BaSi(PO4)2 [C2/m], Pr on Ba's site by r2SCAN with HSE06 band edges => N_unpaired (excluding 4f, q = -3) 2
rhombohedral RbTmO2 [R-3m], thulium vacancy (V_{Tm}) by r2SCAN with HSE06 band edges => N_unpaired (excluding 4f, q = +3) 2